DFT results

Formula  Space group  Functional  Optical anisotropy Δn  Real part of the refractive index
CaPdF4  I4/mcm, No. 140  r²SCAN, of the electrons alone, at long wavelengths  0.077  1.667
Bi2MoO6  Pca21  r²SCANh, of the electrons alone, at long wavelengths  0.093  2.341